Calculated properties

At the DFT (PBEsol) level, SrZnO2 (space group P3_121) shows a bulk modulus of 101 GPa. At the DFT (PBEsol) level, the (101) surface of Pr2BiO2 (space group I4/mmm) (7.6 Å film) (remark: doubtful) shows a spin polarisation near the Fermi level of 86.82 %. At the HSEsol level, a ScZnSn(001) slab (space group Pnma) (12.3 Å thick film) shows a calculated band gap of 0.00 eV. According to PBEsol+DMFT, NiAgCu2 (space group R3m) has a largest lasting moment of a d shell in the paramagnet of 0.316 μB, a largest instantaneous moment of a d shell of 1.013 μB and a mass enhancement of the quasiparticles of 1.958. According to hybrid DFT (HSE06), the (11-20) surface of SrAgP (space group P63/mmc) (4.4 Å film) has an electron affinity of 2.66 eV. According to DFT (PBEsol), AuCuNi3Sn2 (space group Cm) has a formation energy of -0.02 eV per atom. At the DFT (PBEsol) level, CuBSSe (space group I212121) shows a hole mass (harmonic mean over directions) of 0.606 m_e, a shear modulus (Hill average) of 57.99 GPa, a Young's modulus (Hill average) of 148.7 GPa, a Poisson's ratio (Hill average) of 0.282, a longitudinal speed of sound in a polycrystal of 6.112 km/s and a transverse speed of sound in a polycrystal of 3.369 km/s. At the r²SCAN+SOC level, a HfPt7(100) slab (space group I4/mmm) (9.9 Å thick film) (remark: doubtful: it includes the strain energy of another functional's geometry) shows a surface energy of 2.20 J/m². According to r²SCAN+rVV10, a neutral vacancy on the Fe sublattice in MnFe2Rh9 (space group P4/mmm) (calculated in a cell of 48 atoms) (remark: not the ground state) has a density of states within about 0.4 eV of the Fermi level of 1.151 states/eV per atom, a spin polarisation near the Fermi level of 11.63 % and a largest spin moment on one atom of 3.873 μB. According to DFT (r2SCAN), a Ba2GaSe(001) slab (space group Cmcm) (6.8 Å thick film) has a calculated band gap of 0.00 eV. According to DFT (r2SCAN), a neutral Pt antisite on the Al site in CaPtAl (space group Pbcm) (supercell size: 24 atoms, reference: pure elements) has a formation energy of 0.34 eV. According to hybrid DFT (HSE06), a neutral native O interstitial in K2TaSnO6 (space group Fm-3m) (calculated in a cell of 30 atoms) (remark: doubtful: the average over energy may be far from the value at the Fermi level itself, and can even change the other way) has a density of states within about 0.4 eV of the Fermi level of 0.412 states/eV per atom. At the SevenNet-0 (machine-learned potential) level, a CuAl4(10-11) slab (space group R-3m) (9.7 Å thick film) shows a surface energy of 0.65 J/m². At the DFT (r2SCAN) level, Te-site Se (site 4 of 6) in Ge3Bi2Te6 (space group Cm) (site fraction 1/18) (remark: doubtful: it includes the strain energy of another functional's geometry) shows a substitution energy of -0.33 eV. According to DFT (r2SCAN), a CeFe2P2(100) slab (space group I4/mmm) (3.8 Å thick film) has a calculated band gap of 0.00 eV. According to rVV10, a Mg5Cu(10-10) slab (space group P-62m) (9.2 Å thick film) has a density of states within about 0.2 eV of the Fermi level of 0.475 states/eV per atom.